1. NaYBi6 (P4/mmm), +1.5% uniaxial strain along [001]: DFT (LDA) electronic DOS in a window of about ±0.2 eV centered on the Fermi energy 0.473 states/eV per atom, energy relative to the unstrained structure 0.410 meV per atom, longitudinal stress in uniaxial tension (+) or compression (−) 0.426 GPa
2. HfZrNb2O8 (Pmm2): DFT-PBEsol cell volume per atom 11 A^3/atom
3. cubic TaSi₂ (tantalum disilicide) (Fm3̄m, #225): DFT-PBEsol ρ 7.273 g/cm^3, mean nearest-neighbour (NN) spacing 2.600 Å, lattice parameter a 6.005 Å, shortest Ta–X distance (X any atom) 2.600 Å [experimental value: TaSi2 (hexagonal, P6222): density 9.14 g/cm³ (theoretical density)]
4. trigonal ordered Sc₀.₅Ga₀.₅N (P3m1, #156), +1.8% shear strain between [11-20] and [0001]: B3LYP theoretical Eg (direct) 4.063 eV